[HSE06-D3(BJ)//r2SCAN+rVV10] OH-terminated amorphous SiO2 (4.1 OH nm⁻²), etch step (*O)SiF3 + H2S(g) → *OH + SiF3(SH)(g) (H2S breaking the last Si-O back bond; once the site has reacted with 2 HF), at the Si that starts bonded to F at 1.56, F at 1.57, F at 1.57 and O at 1.60 Å, whose 1.60 Å bond breaks, 1.45 nm² cell (remark: one patch of a glass that a learned potential made; one site of one small amorphous model; the surface is metastable, as it has a lower form): theoretical Eg of the thin slab before reaction, surface states included = 7.53 eV, highest occupied level of the slab relative to the vacuum level before reaction = -9.13 eV, LUMO level of the slab before the etch step (E_vac = 0) = -1.60 eV, theoretical thin-slab E_gap incl. surface states after reaction and desorption of any volatile product = 7.49 eV, E_HOMO − E_vac of the slab (after the step, any gaseous product desorbed) = -9.10 eV, slab LUMO energy vs. vacuum after reaction, with any gas-phase product removed = -1.61 eV